Computed values

optB88-vdW gives a substitutional antimony impurity at the tin site (Sb$_{Sn}$) (site 2 of 2) in ZrTaSn$_{2}$S$_{8}$ (No. 10) (1 in 4) (remark: doubtful: it includes the strain energy of another functional's geometry) a substitution energy of 0.97 eV.

HSE06 predicts that a substitutional antimony impurity at the lead site (Sb$_{Pb}$) (site 5 of 5) in Pb$_{5}$Sn$_{2}$Se$_{2}$Te$_{5}$ (No. 8) (1 in 15) has a substitution energy of 1.53 eV.

r²SCAN gives a substitutional indium impurity at the gallium site (In$_{Ga}$) in V$_{2}$RhGa (No. 139) (1 in 8) a substitution energy of 1.29 eV.

SevenNet-0 (machine-learned potential) predicts that a substitutional mercury impurity at the gallium site (Hg$_{Ga}$) (3-fold site) in Ba$_{5}$Ga$_{5}$Sn (No. 187) (1 in 20) has a substitution energy of 0.20 eV.

HSE06 gives a substitutional chlorine impurity at the phosphorus site (Cl$_{P}$) in Sc$_{2}$HfP$_{2}$ (No. 127) (1 in 16) (remark: doubtful: it includes the strain energy of another functional's geometry) a substitution energy of 1.57 eV.

HSE06 gives a substitutional iodine impurity at the sulfur site (I$_{S}$) in Mg$_{2}$Zn$_{2}$STe$_{3}$ (No. 6) (1 in 4) (remark: doubtful) a substitution energy of 2.33 eV.

PBEsol gives V substituting for Se in MgSeO4 (I-4) (1 in 8) a substitution energy of -3.60 eV.

N12 gives a substitutional silicon impurity at the gallium site (Si$_{Ga}$) (site 1 of 3) in FeGa (No. 166) (1 in 13) (remark: doubtful: it includes the strain energy of another functional's geometry) a substitution energy of -1.13 eV.

HSE06 gives a substitutional yttrium impurity at the strontium site (Y$_{Sr}$) in ordered Sr$_{2}$Sb$_{0.5}$As$_{0.5}$ (No. 123) (1 in 16) a substitution energy of 0.64 eV.

PET-MAD-S 1.6 (machine-learned potential) predicts that a substitutional hafnium impurity at the titanium site (Hf$_{Ti}$) (14-fold site) in TiW (No. 139) (1 in 16) has a substitution energy of 0.34 eV.

HSE06 predicts that Ga substituting for Al (site 6 of 6) in Al6N2P3As (Cm) (1 in 18) has a substitution energy of 0.80 eV.

PBEsol gives a substitutional sulfur impurity at the selenium site (S$_{Se}$) (3-fold site) in a sheet of arsenic selenide (1 in 27) a substitution energy of 0.04 eV.

PBEsol gives a substitutional zirconium impurity at the tantalum site (Zr$_{Ta}$) in TaNb$_{2}$Ru$_{5}$ (No. 55) (1 in 4) a substitution energy of 0.18 eV.

r²SCAN+D3(BJ) gives Nb substituting for Ta in Ta2CSb2 (R-3m) (1 in 14) a substitution energy of -0.17 eV.

PBEsol predicts that Ru substituting for Sb in Cu3SbS4 (Pmn21) (1 in 4) has a substitution energy of 0.14 eV.

optB88-vdW predicts that Na substituting for Sr in Ba4SrCa3 (P4/mmm) (1 in 4) has a substitution energy of -0.08 eV.

PET-OMat-S+D3(BJ) (machine-learned potential) predicts that Li substituting for Al in wurtzite AlN (P63mc) (1 in 36) has a substitution energy of 4.99 eV.

rVV10 predicts that a substitutional antimony impurity at the selenium site (Sb$_{Se}$) (site 2 of 2) in niobium diselenide (No. 194) (1 in 32) has a substitution energy of 1.81 eV.

r²SCAN+D3(BJ)-ATM gives a substitutional oxygen impurity at the sulfur site (O$_{S}$) (site 4 of 7) in ordered InSe$_{0.125}$S$_{0.875}$ (No. 6) (1 in 14) a substitution energy of -0.99 eV.

HSE06 predicts that P substituting for S (site 3 of 3) in SrAg2GeS3Se (P1) (1 in 12) (remark: doubtful: it includes the strain energy of another functional's geometry) has a substitution energy of 1.87 eV.

r²SCAN+D3(BJ)-ATM gives a substitutional antimony impurity at the niobium site (Sb$_{Nb}$) in Ca$_{5}$NbN$_{4}$F$_{2}$ (No. 38) (1 in 4) a substitution energy of 4.18 eV.

r²SCAN gives a substitutional cadmium impurity at the zinc site (Cd$_{Zn}$) in Pd$_{2}$NiZn (No. 123) (1 in 8) (remark: doubtful: the cells may be in different spin or electronic states, so their differences needn't come from the stated change) a substitution energy of 0.33 eV.

HSE06 gives a substitutional chlorine impurity at the selenium site (Cl$_{Se}$) (8-fold site) in Pd$_{3}$Se$_{2}$ (No. 63) (1 in 12) (remark: doubtful: it includes the strain energy of another functional's geometry) a substitution energy of 0.45 eV.

PET-OMat-S (machine-learned potential) gives a substitutional niobium impurity at the copper site (Nb$_{Cu}$) in spinel GeCu$_{2}$O$_{4}$ (1 in 8) a substitution energy of -4.19 eV.